vdW-DF3-opt1 predicts that SrAl₂Ge₂O₈ [P-3] has a CBM effective mass of 0.43 m0. optB86b-vdW gives a 2D form of GeGaSbSe [P3m1] (layer count 2) a CBM effective mass of 0.12 m0. DFT (PBEsol) gives BaMg2P2O8 [P-3] a CBM effective mass of 0.50 m0. DFT (PBEsol) predicts that KHg2AlS4 [I222] has a CBM effective mass of 0.27 m0.